Computed values

| Crystal | Space group | Theory | Longitudinal acoustic velocity (polycrystalline average) [km/s] | v$_{t}$ (polycrystal) [km/s] | Debye temperature from elastic constants [K] |
|---|---|---|---|---|---|
| Al5Ga3N4P4 | P1 | PET-MAD-S 1.6 (machine-learned potential) | 7.824 | 4.511 | 604.4 |